First-principles data

hexagonal GeSb2Te4 (R-3m) / r²SCAN+rVV10 / density of states within about 0.2 eV of the Fermi level: 0.299 states/eV per atom
hexagonal Zr₄GeAlC₂ (P-6m2) / PBE / density of states within about 0.2 eV of the Fermi level: 0.371 states/eV per atom
Au2AlSn (P-6m2), -1.5% uniaxial strain along [0001] / SCAN / density of states within about 0.2 eV of the Fermi level: 0.268 states/eV per atom / mean Fermi velocity: 11.42 10⁵ m/s / energy relative to the unstrained cell: 2.411 meV/atom / uniaxial stress, positive in tension: -2.319 GPa
hexagonal close-packed magnesium metal, biaxial ε∥ = +2%, (0001) plane / r2SCAN / density of states within about 0.2 eV of the Fermi level: 0.377 states/eV per atom / mean Fermi velocity: 10.23 10⁵ m/s / energy relative to the unstrained cell: 5.091 meV/atom / mean in-plane stress, positive in tension: 1.821 GPa
trigonal Sn₂GePb (P3m1), -3% strain applied along the [0001] axis / LDA / density of states within about 0.2 eV of the Fermi level: 0.192 states/eV per atom / mean Fermi velocity: 3.929 10⁵ m/s
Au2SnTe3 (Imm2) / PBE / density of states within about 0.2 eV of the Fermi level: 0.241 states/eV per atom
orthorhombic TaW₂ (Fmmm), -1.2% strain applied along the [001] axis / SCAN / density of states within about 0.2 eV of the Fermi level: 0.426 states/eV per atom / mean Fermi velocity: 8.125 10⁵ m/s
L12 Au₃Ni, at 4 GPa / PBE (remark: doubtful) / density of states within about 0.2 eV of the Fermi level: 0.621 states/eV per atom
hexagonal Pd₂Si (palladium silicide) (P6₃/mmc), at 4.5 GPa / r2SCAN / density of states within about 0.2 eV of the Fermi level: 0.414 states/eV per atom
alpha-SnO (P4/nmm) / LDA / density of states within about 0.2 eV of the Fermi level: 0.049 states/eV per atom
tetragonal ZrTi₃CrN₅ (I4mm) / r2SCAN / density of states within about 0.2 eV of the Fermi level: 0.370 states/eV per atom / spin polarisation near the Fermi level: -6.34 % / largest spin moment on one atom: 2.346 μB
InGaAsSb (P3m1) / RPBE / density of states within about 0.2 eV of the Fermi level: 0.086 states/eV per atom
Mn3Ni3Sn2 (Amm2), +1.2% biaxial strain in the (001) plane / PBEsol / density of states within about 0.2 eV of the Fermi level: 0.896 states/eV per atom / spin polarisation near the Fermi level: -11.13 % / largest spin moment on one atom: 2.295 μB / energy relative to the unstrained cell: 2.601 meV/atom / mean in-plane stress, positive in tension: 2.597 GPa
orthorhombic NbMoTiVSi₄ (Pmm2), biaxial ε∥ = +2.4%, (010) plane / r2SCAN / density of states within about 0.2 eV of the Fermi level: 0.544 states/eV per atom
Heusler TiCo₂Sn, at 4.5 GPa / PBEsol (remark: doubtful) / density of states within about 0.2 eV of the Fermi level: 0.379 states/eV per atom
AlB2-type tantalum diboride / r2SCAN / density of states within about 0.2 eV of the Fermi level: 0.333 states/eV per atom / mean Fermi velocity: 8.977 10⁵ m/s
tetragonal Hf₂N (dihafnium nitride) (P4₂/mnm), +3% strain applied along the [001] axis / WC / density of states within about 0.2 eV of the Fermi level: 0.450 states/eV per atom
rhombohedral WNbCSi (R3m), biaxial ε∥ = +2.4%, (0001) plane / r2SCAN / density of states within about 0.2 eV of the Fermi level: 0.674 states/eV per atom / mean Fermi velocity: 4.048 10⁵ m/s / energy relative to the unstrained cell: 8.290 meV/atom / mean in-plane stress, positive in tension: 4.641 GPa
cubic HfTi₃N₄ (Pm-3m) / r2SCAN / density of states within about 0.2 eV of the Fermi level: 0.405 states/eV per atom
orthorhombic TiVGe₂Si₂ (F222), applied [001]–[100] shear of +1.12% / PBEsol / density of states within about 0.2 eV of the Fermi level: 0.354 states/eV per atom / energy relative to the unstrained cell: 0.647 meV/atom / shear stress: 1.301 GPa
SbVN2Cl2, sheet, +0.8% biaxial strain in its plane / PBEsol / density of states within about 0.2 eV of the Fermi level: 0.360 states/eV per atom / energy relative to the unstrained cell: 0.610 meV/atom / mean in-plane stress, positive in tension: 0.926 N/m
tetragonal Y₂PCl₃ (P4/mmm), +2% strain applied along the [110] axis / PBEsol / density of states within about 0.2 eV of the Fermi level: 0.263 states/eV per atom / energy relative to the unstrained cell: 2.799 meV/atom / uniaxial stress, positive in tension: 1.747 GPa
orthorhombic TiFePd (Imma) / PBE (remark: doubtful) / density of states within about 0.2 eV of the Fermi level: 1.093 states/eV per atom / spin polarisation near the Fermi level: -36.14 % / largest spin moment on one atom: 2.353 μB
hexagonal Ti₃P₂S₃ (P-62m) / PBEsol / density of states within about 0.2 eV of the Fermi level: 0.321 states/eV per atom